First-principles data

r2SCAN gives Br3CsHg (P3121, #152) an ordinary index of refraction no (E ⊥ c) of 1.983 and a refractive index for light polarized along the c axis of 2.030.
r2SCAN and r2SCAN+rVV10 gives epsilon-GaTe an ordinary index of refraction no (E ⊥ c) of 3.051 and a refractive index for light polarized along the c axis of 2.654.
r2SCAN gives Al5CuTe8 (C2, #5) a n for E ∥ (θ = 11° from z, φ = 0° from x) of 2.771, a n for E ∥ (θ = 79° from z, φ = 180° from x) of 2.783 and a refractive index for light polarized along the b axis of 2.787.
r2SCAN predicts that Ge2O7SnZr (C2, #5) has a n for E ∥ (θ = 5° from z, φ = 180° from x) of 2.001, a refractive index for light polarized along the b axis of 2.044 and a n for E ∥ (θ = 85° from z, φ = 0° from x) of 2.107.
r2SCAN predicts that CaY2HfO6 (R3) has an ordinary index of refraction no (E ⊥ c) of 1.969 and a refractive index for light polarized along the c axis of 1.916.
r2SCAN and r2SCAN+rVV10 predicts that Fe2P-type BaI2 has an ordinary index of refraction no (E ⊥ c) of 2.046 and a refractive index for light polarized along the c axis of 2.014.
r2SCAN predicts that La4NS3Cl3 (P63mc) has an ordinary index of refraction no (E ⊥ c) of 2.250 and a refractive index for light polarized along the c axis of 2.324.
r2SCAN gives SeS2 (P1) a n for E ∥ (θ = 88° from z, φ = 174° from x) of 2.053, a n for E ∥ (θ = 88° from z, φ = −96° from x) of 2.307 and a n for E ∥ (θ = 3° from z, φ = 40° from x) of 2.448.
r2SCAN predicts that AgBF6Pd (P1, #1) has a n for E ∥ (θ = 56° from z, φ = 165° from x) of 1.600, a n for E ∥ (θ = 44° from z, φ = 29° from x) of 1.676 and a n for E ∥ (θ = 66° from z, φ = −88° from x) of 1.847.
When KBrO3 (R3m) is measured, the refractive index is 1.678 (trigonal, at 589 nm, in the basal plane) and the refractive index is 1.599 (trigonal, at 589 nm, along c). r2SCAN predicts that KBrO3 (R3m) has an ordinary index of refraction no (E ⊥ c) of 1.703 and a refractive index for light polarized along the c axis of 1.571.
r2SCAN gives AlCuGeS4 (I-4, #82) an ordinary index of refraction no (E ⊥ c) of 2.587 and a refractive index for light polarized along the c axis of 2.491.
r2SCAN predicts that Ag2BaS4Sn (I222, #23) has an index of refraction for a-polarized light of 2.540, a refractive index for light polarized along the b axis of 2.459 and a refractive index for light polarized along the c axis of 2.319.
r2SCAN and r2SCAN+rVV10 predicts that AsGaGeS (P3m1, #156) has an ordinary index of refraction no (E ⊥ c) of 3.041 and a refractive index for light polarized along the c axis of 2.552.
When AgAlSe2 (chalcopyrite, I-42d) is measured, the refractive index is 2.47. r2SCAN gives AgAlSe2 (P-4m2, #115) an ordinary index of refraction no (E ⊥ c) of 2.439 and a refractive index for light polarized along the c axis of 2.549.
r2SCAN gives Ba5(BO3)3Cl (C2221) an index of refraction for a-polarized light of 1.773, a refractive index for light polarized along the b axis of 1.758 and a refractive index for light polarized along the c axis of 1.746.
r2SCAN gives MgCdSi2P4 (I-4) an ordinary index of refraction no (E ⊥ c) of 2.945 and a refractive index for light polarized along the c axis of 2.933.